Crystal & Space group & Case & Method & E$_A$ − E$_V$ [eV] & Depth of the defect's deepest level from the nearer band edge [eV] \\
\hline
Zr2ON2 & C2/m & In on Zr's site & r2SCAN, against HSE06's band edges & 0.25 & 0.25 \\